DFT results

When the Zr(Si)-F(i) complex in alpha-quartz silica [#154] (charge 0, spin 1/2, about C1 symmetry, nucleus: Si with 4 O at 1.60 to 1.62 Å, 4.58 Å from the atom with the most spin) is calculated with DD-PBE0 on HSE06 geometries, the spin density integrated over the atom's Voronoi cell is 0.000 electrons.
When Zn2SnO4 (P4122) doped with 1.5×10^21 cm^-3 Mo on Zn sites (6.25% substitution) (periodic neutral impurity centers, 6 O in the first coordination shell, pristine r2SCAN lattice vectors, non-SOC calculation) is calculated with HSE06 on r²SCAN geometries (remark: not checked against measurements), the impurity scattering potential for electrons (rms matrix element times cell volume) at q = 0.81 Å⁻¹ and 1.69 eV from the conduction band edge is 12 eV Å³.
When the C(O)-Si(Hf) complex in polar orthorhombic hafnium oxide [#29] (charge -1, spin 1/2, on the O site with 4 Hf at a mean 2.18 Å, about C1 symmetry, nucleus: Hf with 6 O at 2.05 to 2.29 Å and 1 C at 2.42 Å, 2.42 Å from the atom with the most spin) is calculated with PBEsol on HSE06 geometries (remark: this charge is never the stable one; the electron may be partly the host's own; the isotropic part lacks core polarization), the ¹⁷⁷Hf isotropic hyperfine parameter a_iso is -12.2 MHz and the axial part (A∥ − A_iso)/2 of the ¹⁷⁷Hf hyperfine tensor is 0.86 MHz.
When adsorbed CHCCCC on Al/Ru-terminated RuAl(110) is calculated with RPBE//rev-vdW-DF2 (remark: the same calculation in rev-vdW-DF2 missed its lab check), the formation energy ΔEf with respect to gaseous CH4 and H2 is 8.77 eV.
We ran r2SCAN on β-Ga2O3 (C2/m) with Bi on 4.17% of the Ga sites (1.6×10²¹ cm⁻³) (periodic array of neutral dopants, site beside 6 O, at the undoped r2SCAN lattice, site symmetry m, no spin-orbit coupling) (remark: not checked against measurements; the conduction band edge is ill-defined) and found that its conduction band edge shift ΔEc on doping (lowest split level) is -1.875 eV, its unfolded spectral weight of the lowest component of the split conduction band minimum is 27 %, its energy shift on doping of the second-lowest component of the split conduction band minimum is 0.409 eV and its spectral weight (split conduction band edge, 2nd-lowest level) is 71 %.
When TS1 (In(OH)2(H2O)-PH2 + H2SO4, In–P cleavage, InP cluster model, aq.) (3 further explicit waters, etchant at 1 mol/L, its parts already together, a path on which the metal first binds the new group; at this point: H transfer) is calculated with B3LYP-D4/C-PCM, the In–P distance to the leaving group is 2.543 Å and the imaginary frequency (absolute value) is 1088 cm⁻¹.
When a C atom (in C4H10AlO; bonded to H, O and 2 C) of the adsorbed product of the step O-H* + AlMe2(OiPr) → O-AlMe(OiPr)* + CH4 on (2×1)-reconstructed Ge(100) surface with one Ge–OH and one Ge–H per dimer, all Ge–OH on the same side of the row (adsorbate coverage of 0.78 per nm²) is calculated with r²SCAN+rVV10 (remark: the product may have lower forms), the bond length d(C-H) is 1.10 Å, the bond length d(C-O) is 1.41 Å, the length of the C–C bond is 1.52 Å and the height above the topmost non-hydrogen atom of the adsorbate-free surface is 1.8 Å.
We ran rev-vdW-DF2 with HSE06 band edges on Er on Al's site in YAG (Y3Al5O12) [Ia-3d] (on the 16a site with 6 O neighbours at a mean 1.92 Å, with the pure elements as reservoirs) (remark: not converged with the cell's size; the guest's 4f shell is frozen; not checked against measurements) and found that its formation energy for EF in the middle of the band gap is 0.09 eV and its favoured charge state with the Fermi energy at the middle of the band gap is 0.00 e.
When an O atom (bonded to 3 Ga; 3.03 Å from the defect) at an O vacancy (charge +2; the missing O was bonded to 3 Ga; nearest metals Ga at 2.0 Å, Ga at 2.1 Å, Ga at 2.7 Å, Ga at 2.9 Å and Ga at 3.3 Å) in amorphous Ga-Zn oxide (Ga:Zn = 5:1) is calculated with r2SCAN (remark: not checked against measurements; a learned potential made the glass; includes a lasting rearrangement of the glass; without the cell's charged background, about 0.2 eV higher per unit of positive charge; with the core hole its sign may differ), the initial-state ΔBE(O 1s) vs. the O mean in the defect-free film is -0.01 eV and the O 1s binding energy shift in the initial-state approximation, relative to the same atom without the defect is -0.25 eV.
When an H atom (no metal; nearest O at 2.91 and 3.33 Å; H at 0.747 Å) at an O vacancy with two H 3.0 Å away (charge +1; as H2; the missing O was bonded to 1 Ga and 2 Zn; the metals nearest to the vacant site are Ga at 1.8 Å, Zn at 2.6 Å, Zn at 2.8 Å, In at 3.1 Å and Ga at 3.7 Å) in reduced-density amorphous InGaZnO4 (ρ = 4.75 g cm⁻³) is calculated with r2SCAN (remark: a learned potential made the glass; the structure isn't a minimum in HSE06; this form is never the stable one in HSE06), the atomic s spin population ρs in the PAW sphere is 0.001 electrons.
When the reaction Ga* + 3 F* + NH3(g) → GaF3(NH3)(g) at the added Ga atom (originally bonded to 6 F) on GaF3(01-12) + 1 GaF3 unit (in-plane supercell area: 2.01 nm2) is calculated with r²SCAN+rVV10 (remark: not checked against measurements), the total reaction energy per atom removed is 1.27 eV.
We ran rev-vdW-DF2 on inward diffusion of O at the Co/Si-terminated CoSi2(110) surface (the most weakly bound atom of an adsorbed layer of 4.9 O atoms/nm² (4 per cell), with the others left on the surface, from its most stable site up to 2.15 Å deep to that 2.15 to 4.3 Å deep) (remark: not checked against measurements; a whole plane shifted sideways, so it may depend on the slab's size; not the effective barrier, as the route passes a lower minimum that would trap the atom) and found that its energy of the saddle point relative to the starting site, without zero-point energy is 0.61 eV.
When the reaction Si-O + HCl → Si-Cl + H-O of one molecule with one Si-O bond in amorphous SiOCN with 11% H (modelled as Si40O40N18C10H14) (at one 1.63 Å bond picked for a low transition state and for a low product, with the attacked Si bonded to 4 O, and the leaving O to 2 Si at an angle of 144° to the bond) is calculated with r²SCAN+rVV10 (remark: the glass is a bond-switching model), the computed band gap at Γ of the host cell before the molecule is added is 4.68 eV, the computed supercell band gap at Γ with the unreacted molecule nearby is 4.67 eV, the computed Γ-point band gap of the cell at the transition state is 4.68 eV and the computed Γ-point electronic gap of the cell in the reaction's final state is 4.66 eV.
We ran r2SCAN on an In atom (bonded to 5 O; 3.19 Å from the defect) at interstitial H (charge +1; as a hydroxyl; nearest metals Ga at 2.5 Å, In at 2.6 Å, Ga at 2.7 Å, Ga at 2.8 Å and In at 3.2 Å) in amorphous In-Ga oxide (In:Ga = 1:2) (remark: not checked against measurements; a learned potential made the glass; without the cell's charged background, about 0.2 eV higher per unit of positive charge; with the core hole its sign may differ) and found that its initial-state ΔBE(In 1s) vs. the In mean in the defect-free film is 0.10 eV and its In 1s binding energy shift in the initial-state approximation, relative to the same atom without the defect is 0.19 eV.
When Si on C's site near the interface of nitrided SiO2 on the polar faces of 4H-SiC (0.7 Å into the 4H-SiC from interface 1, the Si face, (0001), of 4H-SiC against nitrided SiO2, at a site bonded to 4 Si) is calculated with r2SCAN (remark: one site in one model; one charge is only metastable; includes a wider rearrangement of the stack; its rebonding leaves an atom further out short of a bond; not converged with the cell's size; the same calculation in HSE06 missed its lab check), the thermodynamic charge-state transition energy (+4/+2) measured from the valence band top of 4H-SiC is -0.55 eV.
We ran HISS on an N vacancy near the interface of SiO2 on the polar faces of GaN (depth 3.2 Å in GaN, interface 2 = N-polar (000-1) GaN meeting SiO2, 4 Ga nearest neighbours) (remark: one site in one model; not converged with the cell's size; the same calculation in HSE06 missed its lab check) and found that its Fermi level position above the GaN VBM where the stable charge state changes between +3 and +1 is 1.22 eV.
We ran harmonic transition-state theory on optB88-vdW//rev-vdW-DF2 on the reaction Si3H8* → SiH3SiH2SiH2* + H* on Ni/Si-terminated NiSi(111) precovered with 1.9 dmap per nm² (1.54 nm² cell, dmap: 1-dimethylamino-2-propoxide) (remark: the same calculation in rev-vdW-DF2 missed its lab check on clean surfaces' barriers; an adsorbed state may be short-lived; it may split as it lands; the layer has a lower arrangement that the search missed; getting through the layer probably has a higher barrier; no saddle, as the path falls straight to the products) and found that its log10 of the forward rate coefficient in s⁻¹ at 200 °C is 7.3, its log10 of the forward rate coefficient in s⁻¹ at 300 °C is 8.0 and its log10 of the forward rate coefficient in s⁻¹ at 400 °C is 8.5.
When a surface Al atom (bonded to 3 N, and to Ru of the adsorbate; 0.2 Å below the adsorbate-free surface's top heavy atom; one of 2 alike) beside adsorbed RuCp2 (with a ligand detached from its metal) on pristine AlN (10-10) facet (adsorbate coverage of 1.08 per nm²) is calculated with PBEsol ΔSCF on r²SCAN+rVV10 geometries (remark: its lab check passed, but had no case like this; partly dissociated, with a bond stretched by over 18%), the XPS chemical shift of Al 2p3/2 from the substrate component is 0.68 eV.
We ran PBEsol on r²SCAN geometries on the point defect Ru(Si) in Ni2Si (dinickel silicide) [#62] and found that its Ru site moment, m(Ru) is 0 μB.
We ran HSE06 on r²SCAN+rVV10 geometries on polar orthorhombic (Pca21) Hf0.5Zr0.5O2 with Y on 3.12% of the cation sites and P on 3.12% of the cation sites (stress-free, one quasi-random Hf15Zr15YPO64 cell, uniform polarization reversal with oxygen crossing the cation planes, through Pbcm) (remark: not checked against measurements) and found that its polarization reversal barrier is 187.7 meV per formula unit.
When Re solute in IrSi (iridium monosilicide) [#62] (Δμi ≤ 0 and vacancy E_f ≥ 0 as the only bounds on the rich limits, no limits from other compounds) is calculated with PBEsol on r²SCAN geometries (remark: not checked against measurements), the equilibrium Ea for interstitial diffusion from the ground-state site, Ir-rich is 3.80 eV and the equilibrium Ea for interstitial diffusion from the ground-state site, Si-rich is 5.26 eV.
We ran ωB97M-V/C-PCM//B3LYP-D4 on the aqueous cleavage of the Ge-Ge bond of Ge(GeH3)(OH)F-GeH3 (a cluster model of germanium) by HF (3 further explicit waters, etchant at 1 mol/L, associative path) (remark: this method missed its lab check; the change with temperature is unreliable; ωB97M-V's barriers for Ge and SiGe are far above those from measured etch rates) and found that its common logarithm of the transition-state theory (TST) rate per bond per second in 1 molar etchant at 80 °C is -10.8.
We ran PBEsol on the band of the antisymmetric deformation of CH3 bonded to Si and W (mixed with the umbrella of CH3 bonded to Si and W; the lower in wavenumber of 2 such; 2 modes per cell) at the reacting site after the step SiMe3(NMe2) → SiMe3* + NMe2* on uncovered (110) face of tungsten (slab model with a cell area of 1.1 nm²) (remark: not checked against measurements; the product may have lower forms) and found that its IR intensity per cell with the field normal to the surface is 0.1 km/mol.
When an ordered monolayer of the carboxylic acid C12H22O2 (R-COOH → RCOO* + H*, R = undec-10-enyl, H* on a surface anion) on uncoated wurtzite-phase ZnO (10-10) (molecular coverage 3.98 nm⁻², 2 per periodic cell) is calculated with r²SCAN+rVV10 on rev-vdW-DF2 geometries (remark: not checked against measurements), the per-molecule reaction energy ΔEr (from the uncoated surface and gaseous reactant, ΔEr < 0 favorable) is -3.05 eV.